| formula | symmetry | system | functional | remark | energy of formation [eV/atom] |
|---|---|---|---|---|---|
| HfNiGe | Pnma | - | r²SCAN+rVV10 | doubtful: it includes the strain energy of another functional's geometry | -0.79 |
| InGaTe2 | I4/mcm | - | vdW-DF-cx | doubtful: it includes the strain energy of another functional's geometry | -0.28 |
| BaSr3Ca4Bi4S2 | Amm2 | - | HSE06 | - | -1.42 |
| LaY3Sc4Pt8 | I4/mmm | - | PET-MAD-S 1.6 (machine-learned potential) | - | -1.27 |
| RuTlOCl4 | C2/m | - | optPBE-vdW | doubtful: it includes the strain energy of another functional's geometry | -0.95 |
| MgRuCoSi | F-43m | - | LDA | doubtful: it includes the strain energy of another functional's geometry | -0.39 |
| TiMo4 | R-3m | - | PET-OMat-S (machine-learned potential) | - | -0.13 |
| Hf2ZrRu9C3 | P-3m1 | - | PBEsol | - | -0.38 |
| ZrRh3Ge2 | P63/mmc | - | r2SCAN | - | -0.81 |
| RuCo7Ni4 | P3m1 | - | LDA | doubtful: it includes the strain energy of another functional's geometry | 0.06 |
| YSc3Ni4 | R-3m | - | r²SCAN+rVV10 | doubtful: it includes the strain energy of another functional's geometry | -0.42 |
| Ba2Sr2SnS5 | Cm | - | PBEsol | - | -1.80 |
| Hf3Pt2Ag3 | P-62m | - | r²SCAN-L | - | -0.50 |
| Ga3AlIn2Sb3As3 | P1 | - | SevenNet-l3i5 (machine-learned potential) | - | -0.22 |
| NiGaF6 | R-3 | - | PBEsol | doubtful | -2.04 |
| 14H-plumbous iodide | P3m1 | 2D sheet, 1L nanosheet | PET-OMat-S (machine-learned potential) | doubtful: it includes the strain energy of another functional's geometry | -0.80 |
| Sr2Au3Ga6 | P-62m | - | r²SCAN+rVV10 | doubtful: it includes the strain energy of another functional's geometry | -0.54 |
| ZrTiGe | P-62m | - | PBEsol | - | -0.82 |
| Y3AuAl3Ge2 | P-62m | - | HSE06 | doubtful: it includes the strain energy of another functional's geometry | -0.81 |
| Ta8Cr | I4/mmm | - | HSE06 | doubtful: it includes the strain energy of another functional's geometry | 0.13 |
| Nb2VGa3F18 | P-1 | - | WC | doubtful: it includes the strain energy of another functional's geometry | -2.76 |
| Ni2Cu2AlIn2 | Amm2 | - | PET-OMat-S (machine-learned potential) | - | -0.09 |
| Ti2WCo3Ge3 | Amm2 | - | HSE06 | doubtful: it includes the strain energy of another functional's geometry | -0.29 |
| Zr6In2N | Fm-3m | - | HSE06 | doubtful: it includes the strain energy of another functional's geometry | -0.61 |